compound	space group	theory	result
tetragonal Al2 B1 Ca1 Fe2	P4/mmm	DFT (r2SCAN)	Ca 3d projected DOS at the Fermi level (states/eV per Ca atom) 0.40; Fe 3d projected DOS at the Fermi level (states/eV per Fe atom) 0.68; Al 3p projected DOS at the Fermi level (states/eV per Al atom) 0.28; B 2p projected DOS at the Fermi level (states/eV per B atom) 0.13
monoclinic Ge2 In1 Te3 Y6	C2/m	r2SCAN+rVV10	Y 4d projected DOS at the Fermi level (states/eV per Y atom) 0.36; In 5s projected DOS at the Fermi level (states/eV per In atom) 0.004; In 5p projected DOS at the Fermi level (states/eV per In atom) 0.90; Ge 4s projected DOS at the Fermi level (states/eV per Ge atom) 0.003; Ge 4p projected DOS at the Fermi level (states/eV per Ge atom) 0.21; Te 5s projected DOS at the Fermi level (states/eV per Te atom) 0.004
monoclinic As1 At3 Ba6 Te2	C2/m	r2SCAN+rVV10	Ba 5d projected DOS at the Fermi level (states/eV per Ba atom) 0.77; As 4s projected DOS at the Fermi level (states/eV per As atom) 0.005; As 4p projected DOS at the Fermi level (states/eV per As atom) 0.043; Te 5s projected DOS at the Fermi level (states/eV per Te atom) 0.005; Te 5p projected DOS at the Fermi level (states/eV per Te atom) 0.033; At 6p projected DOS at the Fermi level (states/eV per At atom) 0.036
Ni2Pd3	C2/c	DFT (r2SCAN)	Ni 3d projected DOS at the Fermi level (states/eV per Ni atom) 1.12; Pd 4d projected DOS at the Fermi level (states/eV per Pd atom) 0.58